Crystal	Case	Theory	Remark	Net spin on the atom (in its Voronoi cell) [electrons]
c-Si	N–Pt defect pair (N<sub>Si</sub>–Pt<sub>Si</sub>), charge 0, spin 1/2, about C1 symmetry, nucleus: Si with 1 Pt at 2.34 Å and 3 Si at 2.35 to 2.40 Å, 2.34 Å from the atom with the most spin	DD-PBE0 on HSE06 geometries	this charge is never the stable one	0.070